BaSrMgSi2O7 (P21), holes by r2SCAN + SOC (remark: The holes are so heavy that they may hop rather than move in bands, which the calculation assumes) → thermoelectric power at 600 K and a carrier density of 1e+18 cm⁻³ 823 μV/K, thermoelectric power at 600 K and a carrier density of 1e+19 cm⁻³ 624 μV/K, thermoelectric power at 600 K and a carrier density of 1e+20 cm⁻³ 426 μV/K, thermoelectric power at 600 K and a carrier density of 1e+21 cm⁻³ 228 μV/K
monoclinic Cd3O2S (Cc), electrons by HSE06 + SOC → thermoelectric power at 600 K and a carrier density of 1e+18 cm⁻³ -346 μV/K, thermoelectric power at 600 K and a carrier density of 1e+19 cm⁻³ -165 μV/K, thermoelectric power at 600 K and a carrier density of 1e+20 cm⁻³ -52 μV/K
orthorhombic Ba2PdF6 (Cmce), electrons by HSE06 + SOC (remark: The electrons are so heavy that they may hop rather than move in bands, which the calculation assumes) → thermoelectric power at 600 K and a carrier density of 1e+18 cm⁻³ -806 μV/K, thermoelectric power at 600 K and a carrier density of 1e+19 cm⁻³ -608 μV/K, thermoelectric power at 600 K and a carrier density of 1e+20 cm⁻³ -409 μV/K, thermoelectric power at 600 K and a carrier density of 1e+21 cm⁻³ -205 μV/K
triclinic LiSrAl3N4 (P-1), holes by HSE06 + SOC → thermoelectric power at 600 K and a carrier density of 1e+18 cm⁻³ 653 μV/K, thermoelectric power at 600 K and a carrier density of 1e+19 cm⁻³ 455 μV/K, thermoelectric power at 600 K and a carrier density of 1e+20 cm⁻³ 260 μV/K, thermoelectric power at 600 K and a carrier density of 1e+21 cm⁻³ 87 μV/K
tetragonal Sr8Sb4OF2 (I4/mmm), electrons by r2SCAN + SOC → thermoelectric power at 600 K and a carrier density of 1e+18 cm⁻³ -505 μV/K, thermoelectric power at 600 K and a carrier density of 1e+19 cm⁻³ -313 μV/K, thermoelectric power at 600 K and a carrier density of 1e+20 cm⁻³ -149 μV/K, thermoelectric power at 600 K and a carrier density of 1e+21 cm⁻³ -42 μV/K
Ba2ZnSb2 (Ibam), electrons by HSE06 + SOC → thermoelectric power at 600 K and a carrier density of 1e+18 cm⁻³ -506 μV/K, thermoelectric power at 600 K and a carrier density of 1e+19 cm⁻³ -404 μV/K, thermoelectric power at 600 K and a carrier density of 1e+20 cm⁻³ -218 μV/K, thermoelectric power at 600 K and a carrier density of 1e+21 cm⁻³ -83 μV/K
monoclinic Y4SnTe4 (C2/m), holes by HSE06 + SOC → thermoelectric power at 600 K and a carrier density of 1e+18 cm⁻³ -51 μV/K, thermoelectric power at 600 K and a carrier density of 1e+19 cm⁻³ -48 μV/K, thermoelectric power at 600 K and a carrier density of 1e+20 cm⁻³ -6 μV/K, thermoelectric power at 600 K and a carrier density of 1e+21 cm⁻³ 30 μV/K
tetragonal HfTi2Pt4Sb4 (I-42m), holes by HSE06 + SOC → thermoelectric power at 600 K and a carrier density of 1e+18 cm⁻³ 705 μV/K, thermoelectric power at 600 K and a carrier density of 1e+19 cm⁻³ 507 μV/K, thermoelectric power at 600 K and a carrier density of 1e+20 cm⁻³ 313 μV/K, thermoelectric power at 600 K and a carrier density of 1e+21 cm⁻³ 142 μV/K